First-principles data

DFT-r2SCAN predicts that monoclinic La2MnFeO6 (C2/m, No. 12) has an average spin moment per Mn atom including induced moments of 3.98 μB and an average spin moment per Fe atom including induced moments of 4.74 μB. r2SCAN+U gives rhombohedral Ba2FeWO6 (R-3m, No. 166) an average spin moment per Fe atom including induced moments of 4 μB. DFT-r2SCAN gives Rb3Mn2Cl8 (C2/m) an average spin moment per Mn atom including induced moments of 4.49 μB. DFT-r2SCAN gives cubic ScTaCo4 (F-43m, No. 216) an average spin moment per Co atom including induced moments of 1.06 μB. r2SCAN+U predicts that monoclinic CuIrTaO6 (Pc, No. 7) has an average spin moment per Cu atom including induced moments of 1 μB and an average spin moment per Ir atom including induced moments of 2 μB. DFT-r2SCAN predicts that tetragonal Cs3RuF7 (P4/mbm, No. 127) has an average spin moment per Ru atom including induced moments of 2 μB. r2SCAN+U+rVV10 predicts that orthorhombic Rb2KTiCl6 (Immm, No. 71) has an average spin moment per Ti atom including induced moments of 1 μB. DFT-r2SCAN gives tetragonal Sr2CoN2 (I4/mmm, No. 139) an average spin moment per Co atom including induced moments of 3 μB. DFT-r2SCAN predicts that monoclinic KLiRu2O8 (C2/m, No. 12) has an average spin moment per Ru atom including induced moments of 1 μB. r2SCAN+rVV10 predicts that rhombohedral Mn3PS8 (R-3m, No. 166) (remark: Some of its fitted couplings may be false, so none of these values can be relied on) has an average spin moment per Mn atom including induced moments of 2.7 μB. r2SCAN+U gives monoclinic Mg2TaMoO6 (P2_1/m, No. 11) an average spin moment per Mo atom including induced moments of 3 μB. DFT-r2SCAN predicts that orthorhombic HfZr2Sb3 (Cmcm, No. 63) has an average spin moment per Hf atom including induced moments of 0.08 μB and an average spin moment per Zr atom including induced moments of 0.07 μB. r2SCAN+rVV10 predicts that salesite (basic copper iodate) has an average spin moment per Cu atom including induced moments of 1 μB. DFT-r2SCAN gives monoclinic La2Co2In2C (C2/m, No. 12) (remark: With all its spins parallel, the crystal lies 5.2 meV per spin above this order in r2SCAN, which is far less than in the model. So its spins don't follow the model, and none of these values can be relied on) an average spin moment per Co atom including induced moments of 0.48 μB. r2SCAN+U+rVV10 gives triclinic CsAg2CrCl8 (P-1, No. 2) an average spin moment per Ag atom including induced moments of 1 μB and an average spin moment per Cr atom including induced moments of 3 μB. r2SCAN+U gives monoclinic PbFe(SeO4)2 (C2/m, No. 12) an average spin moment per Fe atom including induced moments of 4 μB. DFT-r2SCAN predicts that Sr2AlOsO6 (Fm-3m) has an average spin moment per Os atom including induced moments of 2.81 μB. r2SCAN+U gives CsVP2O7 (P21/c) an average spin moment per V atom including induced moments of 2 μB. DFT-r2SCAN predicts that monoclinic Sr2GdNbO6 (P2_1/c, No. 14) has an average spin moment per Gd atom including induced moments of 7 μB. r2SCAN+U gives rhombohedral EuGa2As2O7 (R32, No. 155) an average spin moment per Eu atom including induced moments of 6.99 μB. DFT-r2SCAN gives Mg2MnN3 (Cmc21) an average spin moment per Mn atom including induced moments of 2 μB. DFT-r2SCAN predicts that Ba3YIr2O9 (P63/mmc) has an average spin moment per Ir atom including induced moments of 0.40 μB. r2SCAN+U gives orthorhombic SrMg2VF8 (Cmmm, No. 65) an average spin moment per V atom including induced moments of 3 μB. DFT-r2SCAN predicts that tetragonal HfCr2Al4 (I4/mmm, No. 139) has an average spin moment per Cr atom including induced moments of 2.67 μB. r2SCAN+U gives tetragonal KSr2Cr2F11 (I4/mmm, No. 139) an average spin moment per Cr atom including induced moments of 3 μB. r2SCAN+U gives rhombohedral ZnMnCr2O6 (R3, No. 146) an average spin moment per Mn atom including induced moments of 3 μB. r2SCAN+U gives monoclinic KVP2O7 (P2_1/c, No. 14) an average spin moment per V atom including induced moments of 2 μB. r2SCAN+U predicts that NiV2O6 (P-31m) (remark: Some of its fitted couplings may be false, so none of these values can be relied on) has an average spin moment per Ni atom including induced moments of 2 μB. DFT-r2SCAN gives rhombohedral Zr2Mo3Mn (R-3m, No. 166) an average spin moment per Mn atom including induced moments of 1.86 μB. r2SCAN+U predicts that monoclinic BaCoTeO5 (C2/c, No. 15) has an average spin moment per Co atom including induced moments of 3 μB. DFT-r2SCAN gives tetragonal CoMn3N4 (I-42m, No. 121) an average spin moment per Co atom including induced moments of 2.25 μB. DFT-r2SCAN predicts that cubic V2MnFe (Fm-3m, No. 225) (remark: may be wrong, to judge by measurements) has an average spin moment per V atom including induced moments of 2.18 μB, an average spin moment per Mn atom including induced moments of 2.84 μB and an average spin moment per Fe atom including induced moments of 2.51 μB.